Calculated properties

ZnTiN2 (I-42d)
functional: SG4
mean electron mass: 0.69 m_e

LiGaSe2 (P3m1)
functional: r2SCAN
mean electron mass: 0.14 m_e

LiHgCl3 (C2/m)
functional: rVV10
mean electron mass: 0.46 m_e

Ag2Al2Se3S (C2)
functional: optPBE-vdW
mean electron mass: 0.15 m_e

BaAgPO4 (I-4)
functional: AM05
mean electron mass: 0.58 m_e

YSi2NbO8 (I-4m2)
functional: TM
remark: doubtful
mean electron mass: 2.22 m_e

lithium niobate-type MgTiO3
functional: LDA
mean electron mass: 1.73 m_e

KNa2TlBr3Cl (Pm)
functional: TASK
mean electron mass: 0.87 m_e

HfTiS4 (C2/c)
functional: LDA
remark: doubtful: the gap is so narrow that the bands may be inverted
mean electron mass: 0.59 m_e

AlInSSe2 (Cc)
functional: r2SCAN
mean electron mass: 0.24 m_e

GaSbSSe3 (P1)
functional: PBEsol
mean electron mass: 0.54 m_e

Cd2ZnSe2Te (P3m1)
functional: r2SCAN
mean electron mass: 0.10 m_e

Cs2CaMgP2 (P-4m2)
functional: PBEsol
mean electron mass: 0.29 m_e

Ba2LaBiO6 (R-3)
functional: r2SCAN
mean electron mass: 0.53 m_e

CoBa2I6 (C2/m)
functional: r²SCAN+rVV10
remark: doubtful
mean electron mass: 4.93 m_e

NaLiSe (P4/nmm)
functional: LDA
mean electron mass: 0.23 m_e

RbAuF6 (R-3m)
functional: optPBE-vdW
remark: doubtful
mean electron mass: 3.14 m_e

SrSn2Br5Cl (Cm)
functional: AM05
mean electron mass: 0.85 m_e

LiZrRhSi (F-43m)
functional: BEEF-vdW
remark: doubtful
mean electron mass: 4.69 m_e

Mg2Cd2Se3Te (Cm)
functional: r2SCAN
mean electron mass: 0.31 m_e

ScIn2Ga2N5 (R3m)
functional: mBEEF
mean electron mass: 0.17 m_e

NaMgSb (F-43m)
functional: rSCAN
mean electron mass: 0.12 m_e

Ga4Al4TeSe7 (P3m1)
functional: HSE06+D3(BJ)
mean electron mass: 0.58 m_e

BeZnTe2 (Pmc21)
functional: r2SCAN
mean electron mass: 0.32 m_e